Calculated properties

Within DD-r2SCAN, As on Si's site in β-Si3N4 [P63/m] (net spin 1 μB at charge -4 and 0 μB at charge -5) (remark: it has rearranged away from the named sites; one charge is never the lowest (negative U); an unsure charge correction; such values missed their lab check) is found to have an E(q = -4, Req of q = -5) − E(q = -4, Req of q = -4) of 0.90 eV, a Huang–Rhys factor S for relaxation in charge state -4 from the geometry of charge state -5 of 23, a 1D effective phonon energy ħΩ, charge -4, -4/-5 CCD of 33 meV, an E(q = -5, Req of q = -4) − E(q = -5, Req of q = -5) of 1.39 eV, a Huang–Rhys factor S for relaxation in charge state -5 from the geometry of charge state -4 of 27 and a 1D effective phonon energy ħΩ, charge -5, -4/-5 CCD of 47 meV.

A vacancy on the O sublattice (V_O) in hafnium oxide (HfO2) [Pca2_1] (O sublattice position coordinated by 4 Hf atoms, mean separation 2.18 Å, total spin magnetization 1 μB (charge state +1), 0 μB (charge state 0), metastable state of the +1 defect) was studied in DD-r2SCAN (remark: such values missed their lab check), where its E(q = +1, Req of q = 0) − E(q = +1, Req of q = +1) equals 1.06 eV, its Huang–Rhys factor S for relaxation in charge state +1 from the geometry of charge state 0 equals 34, its 1D effective phonon energy ħΩ, charge +1, +1/0 CCD equals 25 meV, its E(q = 0, Req of q = +1) − E(q = 0, Req of q = 0) equals 1.04 eV, its Huang–Rhys factor S for relaxation in charge state 0 from the geometry of charge state +1 equals 33 and its 1D effective phonon energy ħΩ, charge 0, +1/0 CCD equals 26 meV.

Within HISS, Au on Si's site next to Sb on Si's site in diamond cubic Si [Fd-3m] (net spin 1 μB at charge +1 and 2 μB at charge 0) (remark: the spin is unsure; such values missed their lab check) is found to have an E(q = +1, Req of q = 0) − E(q = +1, Req of q = +1) of 0.12 eV, a Huang–Rhys factor S for relaxation in charge state +1 from the geometry of charge state 0 of 6.9, a 1D effective phonon energy ħΩ, charge +1, +1/0 CCD of 18 meV, an E(q = 0, Req of q = +1) − E(q = 0, Req of q = 0) of 0.14 eV, a Huang–Rhys factor S for relaxation in charge state 0 from the geometry of charge state +1 of 7.9 and a 1D effective phonon energy ħΩ, charge 0, +1/0 CCD of 18 meV.

An oxygen divacancy (V_O–V_O) in β-gallium oxide (O sites with 3 Ga ligands, mean bond length 1.91 Å, and 3 Ga ligands, mean bond length 1.87 Å, net spin moment 0 μB when the charge is +2 and 1 μB when it is +1) was studied in DD-r2SCAN (remark: one charge is never the lowest (negative U); such values missed their lab check), where its E(q = +2, Req of q = +1) − E(q = +2, Req of q = +2) equals 1.32 eV, its Huang–Rhys factor S for relaxation in charge state +2 from the geometry of charge state +1 equals 60, its 1D effective phonon energy ħΩ, charge +2, +2/+1 CCD equals 18 meV and its 1D effective phonon energy ħΩ, charge +1, +2/+1 CCD equals 20 meV.

Ru on Ga's site in zinc-blende GaAs [F-43m] (net spin 0 μB at charge +1 and 1 μB at charge 0) was studied in HSE06 (remark: such values missed their lab check), where its E(q = +1, Req of q = 0) − E(q = +1, Req of q = +1) equals 0.17 eV, its Huang–Rhys factor S for relaxation in charge state +1 from the geometry of charge state 0 equals 12, its 1D effective phonon energy ħΩ, charge +1, +1/0 CCD equals 13 meV, its E(q = 0, Req of q = +1) − E(q = 0, Req of q = 0) equals 0.17 eV, its Huang–Rhys factor S for relaxation in charge state 0 from the geometry of charge state +1 equals 12 and its 1D effective phonon energy ħΩ, charge 0, +1/0 CCD equals 14 meV.

Within HISS, a Tc atom occupying a Ga lattice site in GaN (M_tot = 2 μ_B at q = +2, M_tot = 1 μ_B at q = +1) (remark: such values missed their lab check) is found to have an E(q = +2, Req of q = +1) − E(q = +2, Req of q = +2) of 0.60 eV, a Huang–Rhys factor S for relaxation in charge state +2 from the geometry of charge state +1 of 12, a 1D effective phonon energy ħΩ, charge +2, +2/+1 CCD of 46 meV, an E(q = +1, Req of q = +2) − E(q = +1, Req of q = +1) of 0.60 eV, a Huang–Rhys factor S for relaxation in charge state +1 from the geometry of charge state +2 of 12 and a 1D effective phonon energy ħΩ, charge +1, +2/+1 CCD of 45 meV.

A substitutional P impurity at the Si site (P_Si) in α-quartz silica (net magnetization 1 μB (q = 0), 0 μB (q = -1), metastable geometry for q = 0) was studied in HSE06 (remark: one charge is never the lowest (negative U); such values missed their lab check), where its E(q = 0, Req of q = -1) − E(q = 0, Req of q = 0) equals 3.43 eV and its E(q = -1, Req of q = 0) − E(q = -1, Req of q = -1) equals 2.48 eV.

Ti on Ge's site in diamond-cubic Ge [Fd-3m] (net spin 1 μB at charge -1 and 2 μB at charge -2, in a metastable form at charge -1) was studied in HISS (remark: it has rearranged away from the named sites; a lower state was found; this level is far from its measurements; such values missed their lab check), where its E(q = -1, Req of q = -2) − E(q = -1, Req of q = -1) equals 0.07 eV, its Huang–Rhys factor S for relaxation in charge state -1 from the geometry of charge state -2 equals 5.0, its 1D effective phonon energy ħΩ, charge -1, -1/-2 CCD equals 14 meV, its E(q = -2, Req of q = -1) − E(q = -2, Req of q = -2) equals 0.07 eV, its Huang–Rhys factor S for relaxation in charge state -2 from the geometry of charge state -1 equals 5.1 and its 1D effective phonon energy ħΩ, charge -2, -1/-2 CCD equals 14 meV.

Within r²SCAN, Mn in an interstitial position (Mn_i) in zincblende Si0.5Ge0.5 [F-43m] (chemically ordered alloy, total spin moment of 5 μ_B in the +2 charge state and 4 μ_B in the +1 charge state) (remark: such values missed their lab check) is found to have an E(q = +2, Req of q = +1) − E(q = +2, Req of q = +2) of 0.07 eV, a Huang–Rhys factor S for relaxation in charge state +2 from the geometry of charge state +1 of 3.8, a 1D effective phonon energy ħΩ, charge +2, +2/+1 CCD of 19 meV, an E(q = +1, Req of q = +2) − E(q = +1, Req of q = +1) of 0.07 eV, a Huang–Rhys factor S for relaxation in charge state +1 from the geometry of charge state +2 of 3.4 and a 1D effective phonon energy ħΩ, charge +1, +2/+1 CCD of 20 meV.

A substitutional Zn impurity at the La site (Zn_La) in A-lanthanum oxide (total magnetic moment 0 μB for q = -1 and 1 μB for q = -2) was studied in r²SCAN (remark: one charge is never the lowest (negative U); such values missed their lab check), where its E(q = -1, Req of q = -2) − E(q = -1, Req of q = -1) equals 1.51 eV.

Within HSE06, a substitutional Be impurity at the Al site adjacent to a vacancy on the Al sublattice (Be_Al–V_Al) in aluminum nitride (AlN) (total magnetic moment 2 μB for q = +2 and 1 μB for q = +1) (remark: the same atoms are lower as another defect; such values missed their lab check) is found to have an E(q = +2, Req of q = +1) − E(q = +2, Req of q = +2) of 0.77 eV, a Huang–Rhys factor S for relaxation in charge state +2 from the geometry of charge state +1 of 11, a 1D effective phonon energy ħΩ, charge +2, +2/+1 CCD of 60 meV, an E(q = +1, Req of q = +2) − E(q = +1, Req of q = +1) of 0.69 eV, a Huang–Rhys factor S for relaxation in charge state +1 from the geometry of charge state +2 of 9.8 and a 1D effective phonon energy ħΩ, charge +1, +2/+1 CCD of 60 meV.

Within DD-r2SCAN, a substitutional Sb impurity at the Ga site (Sb_Ga) in IGZO (InGaZnO4) [P2/m] (ordered cation arrangement, net magnetization 1 μB (q = +1), 0 μB (q = 0)) (remark: one charge is never the lowest (negative U); such values missed their lab check) is found to have an E(q = +1, Req of q = 0) − E(q = +1, Req of q = +1) of 1.22 eV, a Huang–Rhys factor S for relaxation in charge state +1 from the geometry of charge state 0 of 39, a 1D effective phonon energy ħΩ, charge +1, +1/0 CCD of 27 meV, an E(q = 0, Req of q = +1) − E(q = 0, Req of q = 0) of 1.01 eV, a Huang–Rhys factor S for relaxation in charge state 0 from the geometry of charge state +1 of 32 and a 1D effective phonon energy ħΩ, charge 0, +1/0 CCD of 27 meV.

Within HISS, Al on Si's site in Si2N2O [Cmc21] (net spin 2 μB at charge +1 and 1 μB at charge 0) (remark: from an extrapolated curve; such values missed their lab check) is found to have an E(q = +1, Req of q = 0) − E(q = +1, Req of q = +1) of 1.06 eV and a Huang–Rhys factor S for relaxation in charge state +1 from the geometry of charge state 0 of 14.

A substitutional Au impurity at the Ga site (Au_Ga) in gallium phosphide (GaP) (total magnetic moment 1 μB for q = -1 and 0 μB for q = -2) was studied in DD-r2SCAN (remark: such values missed their lab check), where its E(q = -1, Req of q = -2) − E(q = -1, Req of q = -1) equals 0.14 eV, its Huang–Rhys factor S for relaxation in charge state -1 from the geometry of charge state -2 equals 8.1, its 1D effective phonon energy ħΩ, charge -1, -1/-2 CCD equals 16 meV, its E(q = -2, Req of q = -1) − E(q = -2, Req of q = -2) equals 0.14 eV, its Huang–Rhys factor S for relaxation in charge state -2 from the geometry of charge state -1 equals 8.0 and its 1D effective phonon energy ħΩ, charge -2, -1/-2 CCD equals 16 meV.

S on O's site in α-Al2O3 [R-3c] (net spin 1 μB at charge +3 and 0 μB at charge +2, in a metastable form at charge +2) was studied in HISS (remark: it has rearranged away from the named sites; one charge is never the lowest (negative U); such values missed their lab check), where its E(q = +3, Req of q = +2) − E(q = +3, Req of q = +3) equals 2.03 eV and its E(q = +2, Req of q = +3) − E(q = +2, Req of q = +2) equals 2.97 eV.

Within HSE06, H in an interstitial position (H_i) in diamond (carbon) (total magnetic moment 1 μB for q = 0 and 0 μB for q = -1) (remark: such values missed their lab check) is found to have an E(q = 0, Req of q = -1) − E(q = 0, Req of q = 0) of 0.11 eV, a Huang–Rhys factor S for relaxation in charge state 0 from the geometry of charge state -1 of 0.94, a 1D effective phonon energy ħΩ, charge 0, 0/-1 CCD of 118 meV, an E(q = -1, Req of q = 0) − E(q = -1, Req of q = -1) of 0.12 eV, a Huang–Rhys factor S for relaxation in charge state -1 from the geometry of charge state 0 of 1.0 and a 1D effective phonon energy ħΩ, charge -1, 0/-1 CCD of 120 meV.

Within r²SCAN, interstitial Mo in 4H-SiC [P63mc] (net spin 2 μB at charge +2 and 1 μB at charge +1) (remark: the spin is unsure; such values missed their lab check) is found to have an E(q = +2, Req of q = +1) − E(q = +2, Req of q = +2) of 0.27 eV, a Huang–Rhys factor S for relaxation in charge state +2 from the geometry of charge state +1 of 3.5, a 1D effective phonon energy ħΩ, charge +2, +2/+1 CCD of 66 meV, an E(q = +1, Req of q = +2) − E(q = +1, Req of q = +1) of 0.28 eV, a Huang–Rhys factor S for relaxation in charge state +1 from the geometry of charge state +2 of 3.5 and a 1D effective phonon energy ħΩ, charge +1, +2/+1 CCD of 68 meV.

Within HISS, a substitutional Pd impurity at the Zn site (Pd_Zn) in zinc oxide (ZnO) (total magnetic moment 2 μB for q = 0 and 1 μB for q = -1) (remark: such values missed their lab check) is found to have an E(q = 0, Req of q = -1) − E(q = 0, Req of q = 0) of 1.20 eV, a Huang–Rhys factor S for relaxation in charge state 0 from the geometry of charge state -1 of 35, a 1D effective phonon energy ħΩ, charge 0, 0/-1 CCD of 31 meV, an E(q = -1, Req of q = 0) − E(q = -1, Req of q = -1) of 1.05 eV, a Huang–Rhys factor S for relaxation in charge state -1 from the geometry of charge state 0 of 42 and a 1D effective phonon energy ħΩ, charge -1, 0/-1 CCD of 22 meV.

Within HSE06, Pt on Hf's site in HfZrO4 [Pc] (net spin 0 μB at charge -2 and 1 μB at charge -3, in a metastable form at charge -3) (remark: one charge is never the lowest (negative U); such values missed their lab check) is found to have an E(q = -2, Req of q = -3) − E(q = -2, Req of q = -2) of 1.50 eV, a Huang–Rhys factor S for relaxation in charge state -2 from the geometry of charge state -3 of 30, a 1D effective phonon energy ħΩ, charge -2, -2/-3 CCD of 46 meV, an E(q = -3, Req of q = -2) − E(q = -3, Req of q = -3) of 1.29 eV, a Huang–Rhys factor S for relaxation in charge state -3 from the geometry of charge state -2 of 30 and a 1D effective phonon energy ħΩ, charge -3, -2/-3 CCD of 38 meV.

P on O's site in bixbyite In2O3 [Ia-3] (net spin 1 μB at charge +2 and 0 μB at charge +1) was studied in r²SCAN (remark: it has rearranged away from the named sites; one charge is never the lowest (negative U); such values missed their lab check), where its E(q = +2, Req of q = +1) − E(q = +2, Req of q = +2) equals 0.69 eV, its Huang–Rhys factor S for relaxation in charge state +2 from the geometry of charge state +1 equals 21, its 1D effective phonon energy ħΩ, charge +2, +2/+1 CCD equals 26 meV, its E(q = +1, Req of q = +2) − E(q = +1, Req of q = +1) equals 0.75 eV, its Huang–Rhys factor S for relaxation in charge state +1 from the geometry of charge state +2 equals 22 and its 1D effective phonon energy ħΩ, charge +1, +2/+1 CCD equals 28 meV.

A substitutional Ru impurity at the Zr site (Ru_Zr) in baddeleyite (zirconia) (total magnetic moment 3 μB for q = +1 and 2 μB for q = 0) was studied in HSE06 (remark: such values missed their lab check), where its E(q = +1, Req of q = 0) − E(q = +1, Req of q = +1) equals 0.81 eV, its Huang–Rhys factor S for relaxation in charge state +1 from the geometry of charge state 0 equals 15, its 1D effective phonon energy ħΩ, charge +1, +1/0 CCD equals 45 meV, its E(q = 0, Req of q = +1) − E(q = 0, Req of q = 0) equals 0.85 eV, its Huang–Rhys factor S for relaxation in charge state 0 from the geometry of charge state +1 equals 16 and its 1D effective phonon energy ħΩ, charge 0, +1/0 CCD equals 46 meV.